HSE06+D3 gives C<sub>4</sub>H<sub>8</sub>I<sub>4</sub>Sn (space group P-42<sub>1</sub>c, no. 114) a calculated VBM–CBM gap of 4.23 eV.
r2SCAN+D3(BJ) predicts that C6F4I2 (space group P21/c) has a directionally averaged hole effective mass (harmonic mean) of 1.843 mₑ.
SevenNet-0+D3(BJ) (machine-learned potential) gives Ba<sub>5</sub>Bi<sub>2</sub>OTe (space group P4/mmm, no. 123) (remark: without LO-TO splitting) a highest-frequency Γ mode without LO–TO splitting of 241 cm⁻¹.
PBEsol predicts that monoclinic Ag2ZnSnSTe3 (space group Cm) (biaxially strained by +2% in the (001) plane, cell otherwise fixed) has a strain-induced change in total energy of 6.945 meV atom⁻¹ and an average in-plane stress (tensile positive) of 1.905 GPa.
PBEsol predicts that Sc8Te3Se9 (space group C2) (+3% biaxial strain in the (010) plane) has a V/N of 25.5 Å3/atom.
PBEsol predicts that CrRh<sub>2</sub>Se<sub>4</sub> (space group C2/m, no. 12) (up-up-down spin configuration) has a magnetic moment per atom of 0.14 μ_B/atom.
LDA gives In<sub>6</sub>AlP<sub>3</sub>As<sub>4</sub> (space group R3m, no. 160) a density of states within about 0.4 eV of the Fermi energy of 0.457 states/eV per atom.
LAK gives BeZrIrAl (space group F-43m, no. 216) a median ħω of optical transitions of 2.991 eV.